gaseous GeCl3(NEt2), name: trichloro(diethylamino)germane by B2GP-PLYP-D3(BJ)//ωB97X-D3(BJ) (remark: not checked against measurements; the ion is at best metastable) -> adiabatic ionization energy (AIE) 8.24 eV
amorphous GaZnO_x (Ga/Zn = 5/1), 12 Zn atoms, defect-free, quenched sample 1 by r2SCAN (remark: such values missed their lab check; a learned potential made the glass) -> mean absolute C_Q(⁶⁷Zn) (all sites) 21.5 MHz, ⁶⁷Zn QCC C_Q (mean magnitude over the 7 atoms with oxygen coordination number 4) 23.8 MHz, ⁶⁷Zn QCC C_Q (mean magnitude over the 5 atoms with oxygen coordination number 5) 18.2 MHz
bare AlN(10-10), surface Al atom (bonded to 3 N, and to Cl of the adsorbate; level with the adsorbate-free surface's top heavy atom; Al-N 1.79 to 1.92 Å, Al-adsorbate Cl 2.51 Å) beside reacted AlCl3 (split into AlCl2 (on Al and N) and Cl (on Al)), coverage 1.08 per nm² by HSE06 ΔSCF on r2SCAN+rVV10 geometries (remark: its lab check passed, but had no case like this; other products may be lower) -> EB(Al 2p3/2) − EB(substrate Al 2p3/2) 0.79 eV
elementary step Si2H6* → SiH3SiH2* + H* on Si-covered Ru(0001) with 11.8 preadsorbed Si atoms per nm², 1.02 nm² cell by RPBE//rev-vdW-DF2 (remark: the layer has a lower arrangement that the search missed) -> saddle-point energy with respect to the gaseous reactant 0.49 eV
monoclinic hafnium dioxide in P21/c, sodium replacing hafnium (Na_{Hf}), charge -3, atom: O with 2 Hf at 1.94 to 2.02 Å and 1 Na at 2.21 Å, 2.2 Å from the defect by PBEsol ΔSCF on r2SCAN geometries (remark: such values missed their lab check) -> O 1s core-level shift relative to the same site in the perfect crystal -1.39 eV, ΔEB(O 1s) relative to the perfect-crystal O site average -1.63 eV
beta-Si3N4 in P63/m, O on N's site next to interstitial O, in its lowest form at each charge by HSE06 (remark: a charge isn't stable at this strain; not checked against measurements) -> change in defect formation energy at -2% biaxial strain in the (001) plane for charge state -3, with the Fermi level at the VBM 272 meV
F occupying the oxygen site in amorphous 2:1:3 In-Ga-Zn oxide, at an O site originally bonded to Zn at 1.88 Å, Zn at 1.92 Å, In at 2.04 Å by r2SCAN (remark: a learned potential made the glass; not checked against measurements; one site in one model) -> energy of reaction of ½F2 with the oxygen vacancy of charge 0 to give a filled site of charge +1 (Fermi level at the bottom of the conduction band, negative if energetically favourable) -4.47 eV, energy of reaction of ½F2 with the oxygen vacancy of charge +2 to give a filled site of charge +1 (Fermi level at the bottom of the conduction band, negative if energetically favourable) -4.47 eV
InGaZnO4 in P2/m, Mn on Ga's site, Ga and Zn ordered in rows, charge +1, spin 3/2, about Cs symmetry, nucleus: Mn with 5 O at 1.78 to 2.02 Å, part of the defect and with the most spin by PBEsol on HSE06 geometries (remark: not checked against measurements) -> ⁵⁵Mn quadrupole coupling constant CQ 37.7 MHz
N dangling bond (backed by three Ga) near the interface of SiO2 on the polar faces of GaN, 0.8 Å into the GaN from interface 2, the N face, (000-1), of GaN against SiO2, total charge 0, reaction: N• + H2 → N-H + H by HSE06 (remark: one path at one site in one model; not checked against measurements) -> energy at the top of the minimum-energy path relative to the unreacted neutral dangling bond and isolated H2 0.71 eV, energy of the reaction-path end point relative to the neutral dangling bond and H2 at infinite separation -0.05 eV, reaction energy for infinitely separated reactants and products -0.38 eV
gaseous ZrCl2(NH2)2, name: diamidodichlorozirconium by ωB97X-D3(BJ) -> Zr partial atomic charge (Hirshfeld) 0.71 e, partial charge per Cl atom (Hirshfeld) -0.23 e, Hirshfeld charge on each NH2 ligand -0.13 e
vanadium aluminum germanide V2Al5Ge5 in Cmcm, r2SCAN structure, axes a < c < b by LAK + Boltzmann transport with a constant mean free path (remark: the same calculation in r2SCAN missed its lab check; the mean Hall coefficient's sign depends on the scattering that is assumed) -> ordinary RH at 295 K (H ∥ a, low-field limit, negative if electron-like) 1.31 ×10⁻¹⁰ m³/C, ordinary low-field Hall coefficient RH for B ∥ b at 295 K (negative for electrons) -4.09 ×10⁻¹⁰ m³/C, low-field ordinary Hall coefficient RH at 295 K for B ∥ c 1.83 ×10⁻¹⁰ m³/C, ordinary Hall coefficient R0 in the weak-field limit at 295 K, averaged over directions (negative for electron-like carriers) -0.317 ×10⁻¹⁰ m³/C
I on Se's site in free-standing monolayer 1T-PtSe2 by rev-vdW-DF2 (remark: such values missed their lab check) -> (+1/0) defect level above the top of the valence band 0.67 eV, (+1/0) defect level below the bottom of the conduction band 0.63 eV, (+1/0) charge transition level relative to the vacuum level -5.19 eV, (0/−1) defect level above the top of the valence band 1.50 eV, (0/−1) defect level below the bottom of the conduction band -0.19 eV, (0/-1) charge transition level relative to the vacuum level -4.36 eV
wurtzite GaN with Y on 16.7% of the cation sites, (0001) film at 0% biaxial strain, one quasi-random Ga40Y8N48 cell, uniform polarization reversal through the layered hexagonal structure by r2SCAN+rVV10 -> c-axis spontaneous polarization, half the polarization change on switching 120.7 μC cm⁻², anion switching displacement relative to the cations (mean) 1.236 Å, path-averaged effective charge of an anion -2.99 e
single Ir atom on free-standing monolayer 1H-MoSe2 with a single Mo vacancy, where it lands by r2SCAN+rVV10 (remark: this method missed its lab check) -> normal distance to the central plane of the 2D layer 2.41 Å
borophosphosilicate glass with three B and two P to 14 Si by DD-PBE0 on r2SCAN+rVV10 cells (remark: the glass is a bond-switching model) -> calculated bandgap including band-tail states 9.91 eV
amorphous multicomponent oxide with In, Ga and Zn cations in a mole ratio of 3:2:1, In atom (neighbours O at 2.07, 2.09, 2.14, 2.14 and 2.23 Å; nearest metal Ga at 3.11 Å; 4.77 Å from the defect) at an O vacancy (charge +1; the missing O was bonded to 1 In, 1 Ga and 2 Zn; nearest metals Ga at 1.9 Å, Zn at 2.2 Å, Zn at 2.2 Å, In at 2.4 Å and In at 3.5 Å) by LAK on r2SCAN geometries (remark: not checked against measurements; a learned potential made the glass; it may ionize in a larger cell; the isotropic part lacks core polarization; this form is never the stable one in HSE06) -> ¹¹⁵In hyperfine tensor average (Axx + Ayy + Azz)/3 89.0 MHz, weakest principal hyperfine coupling to the indium-115 nucleus 85.0 MHz, ¹¹⁵In HFCC (intermediate-magnitude principal component) 85.0 MHz, ¹¹⁵In hyperfine coupling tensor principal component (largest in magnitude) 98.0 MHz
clean MgO(100), surface O atom (bonded to H and 5 Mg; donating 2 H bonds to O; 0.1 Å above the adsorbate-free surface's top heavy atom) beside reacted HCOOH (split into CHO2 (on Mg) and H (on O)), coverage 0.71 per nm² by r2SCAN on r2SCAN+rVV10 geometries (remark: other products may be lower) -> ground-state q_Bader(O) -1.59 e, QTAIM charge of O in the presence of the core hole, including the hole's charge -0.97 e
reaction RuCp2(g) + 2.024 Al(CH3)3(g) → RuAl(s) + 1.024 Al(CH3)2Cp(g) + 4/3 CpH(g) + 47/21 CH4(g) by CCSD(T) with measured sublimation enthalpies and rev-vdW-DF2's formation energy of the solid -> ΔrH(298 K) -1.46 eV
Cu (111), bare, reaction RuO4 → RuO3* + O* at a full inhibitor layer of hexafluoroacetylacetone (enol) (bound by Hhfac → C5HO2F6* + ½ H2; 2.7 per nm²), less one molecule per cell,, 1.48 nm² cell, gas at 10 Pa by transition-state theory on rev-vdW-DF2//r2SCAN+rVV10 (remark: not checked against measurements; an unconfirmed saddle; the inhibitors move aside, over an unknown barrier; the product can fall back, so it assumes a further step that takes 1 s; with estimated vibrations) -> log10 of the net rate per site in s⁻¹ at 150 °C, for this reaction in the absence of competing ones -6.0, log10 of the net rate per site in s⁻¹ at 250 °C, for this reaction in the absence of competing ones -4.7, log10 of the net rate per site in s⁻¹ at 350 °C, for this reaction in the absence of competing ones -3.8
amorphous multicomponent oxide with In, Ga and Zn cations in a mole ratio of 5:1:6, In atom (with a share of the trapped electrons; neighbours O at 2.14, 2.27, 2.34 and 2.42 Å; nearest metal Zn at 2.84 Å; 1.57 Å from the defect) at an O vacancy holding one H (charge -1; as H on metal; the missing O was bonded to 2 In and 2 Zn; nearest metals In at 1.6 Å, In at 1.9 Å, In at 2.5 Å, Zn at 2.5 Å and Zn at 2.8 Å) by HSE06 on r2SCAN geometries (remark: such values missed their lab check, which had only other elements; a learned potential made the glass; it may ionize in a larger cell; metals trap two of the electrons, and in HSE06 such forms are almost never as stable as charge +1; includes a lasting rearrangement of the glass) -> ¹¹⁵In C_Q -231 MHz, asymmetry parameter η of the electric field gradient tensor 0.72
gadolinium-doped wurtzite Ga0.75Sc0.25N (12.5% of cation sites), stress-free, one quasi-random Ga30Sc12Gd6N48 cell, lowest unconstrained path found for polarization reversal in 48 formula units by PBEsol (remark: not checked against measurements) -> polarisation switching barrier 63.7 meV per formula unit
zinc-blende aluminium arsenide in F-43m, interstitial magnesium (Mg_{i}), charge +2 by HSE06 -> distance between Mg and its 4 nearest As neighbours 2.52 Å, spring constant along the Mg–As axis for each of the 4 nearest As atoms 4.6 eV/Å², distance between Mg and its 6 nearest Al neighbours 2.96 Å, spring constant along the Mg–Al axis for each of the 6 nearest Al atoms 2.0 eV/Å²
reaction of adsorbed WF6 with adsorbed Si to form adsorbed WF5 and adsorbed SiF on the Si-terminated (112) surface of WSi2 in the tetragonal structure by r2SCAN+rVV10//rev-vdW-DF2 (remark: this method puts whole depositions too far uphill; the surface itself rearranges) -> reaction energy for separately adsorbed reactants and products -0.65 eV
the Σ3 (44-5)/(-2-27)[1-10] asymmetric tilt grain boundary in bcc W by PBEsol + Landauer transport (remark: the same calculation in r2SCAN missed its lab check) -> resistance-area product 1.07 fΩ m², ⟨R⟩ for electrons impinging from the (44-5) grain 49.5 %, ⟨R⟩ for electrons impinging from the (-2-27) grain 50.5 %, G/A (Landauer) 0.4686 ×10¹⁵ S/m²
zinc-blende Si0.5Ge0.5, vacancy on the silicon sublattice (V_{Si}), an ordered alloy, charge -2, spin 1, about C3v symmetry, nucleus: Ge with 4 Si at 2.40 to 2.41 Å, 4.1 Å from the atom with the most spin, mean of 3 alike by DD-PBE0 on HSE06 geometries (remark: the ground state is unsure) -> spin density integrated over the atom's Voronoi cell 0.024 electrons
(Zn, Si)-codoped w-AlN with Zn on 8.33% and Si on 8.33% of cation sites, (0001) film at -2% biaxial strain, one quasi-random Al40Zn4Si4N48 cell by r2SCAN+rVV10 (remark: not checked against measurements) -> lattice constant a 3.039 Å, lattice parameter c 5.043 Å
(Mg, Si)-codoped w-AlN with Mg on 16.7% and Si on 16.7% of cation sites, (0001) film at +2% biaxial strain, one quasi-random Al32Mg8Si8N48 cell, single domain by r2SCAN+rVV10 (remark: not checked against measurements) -> e33 1.86 C m⁻², e31 -0.47 C m⁻², e15 -0.17 C m⁻², thin-film piezoelectric stress constant e31,f (clamped) -1.12 C m⁻²
Si substituting for Ir at the Σ5 (310)[001] symmetric tilt grain boundary in IrAl with the CsCl structure, one solute atom per 0.85 nm² by r2SCAN (remark: not checked against measurements) -> Rice-Wang change in cleavage work per impurity atom (negative when embrittling), impurity left in place on cleavage 0.13 eV, solute-induced change in work of separation, without solute migration to a more stable surface site 0.02 J/m2, free surface segregation energy E_seg (bulk IrAl substitutional reference, solute not moved from its as-cleaved site, exothermic negative) -2.46 eV
gas-phase reaction cyclo[C(CH3)(SiH3)CHCHCHCH] → cyclo[CH(CH3)CHCHCHCH] + SiH2 by transition-state theory on PBE0-D3(BJ)//ωB97M-V with Lindemann falloff (remark: the same calculation in ωB97M-V missed its lab check on main-group rates) -> log10 k (s⁻¹) at 300 °C in 100 Pa N2 -10.4
free pair of neutral iron and tellurium atoms, lowest electronic state found, classical scattering by the repulsive part of the potential, by centre-of-mass energy by scalar-relativistic Hartree-Fock (remark: not checked against measurements) -> cross section for momentum transfer at an energy of 100 eV 4.64 Å², cross section for momentum transfer at an energy of 300 eV 2.86 Å², cross section for momentum transfer at an energy of 1000 eV 1.51 Å², cross section for momentum transfer at an energy of 3000 eV 0.793 Å²
La2O3(0001) (hexagonal phase, clean surface), surface O atom (bonded to 3 La, and to Si of the adsorbate; 0.5 Å above the adsorbate-free surface's top heavy atom) beside the adsorbed product of the step SiMe3(NMe2) → SiMe3* + NMe2*, coverage 0.83 per nm² by PBEsol ΔSCF on r2SCAN+rVV10 geometries (remark: its lab check passed, but had no case like this; the product may have lower forms; a little less sure, as it converged slowly) -> O 1s XPS peak position on a binding-energy scale zeroed at the adsorbate-free surface's vacuum level and calibrated with one measured line 535.24 eV
gas-phase reaction ZrCp2Me2 → ZrCp2Me + Me by PBE0-D3(BJ) (remark: not checked against measurements) -> bond dissociation enthalpy at 298 K 251.1 kJ/mol, molar reaction entropy Δ_rS_m at 298 K and 1 bar 179 J/(mol K)